Computed values

According to HISS, C replacing O, with added F, close to the interface of the a-SiO2/a-InGaZnO4 heterostructure, model no. 2 (in the amorphous InGaZnO4, 3.7 Å away from interface 1) (remark: one site in one model; the glass itself may hold the carrier; includes a wider rearrangement of the stack; an unsure charge correction; the same calculation in HSE06 missed its lab check) has a thermodynamic transition level ε(+5/+3) relative to the valence band maximum of amorphous InGaZnO4 of 3.25 eV.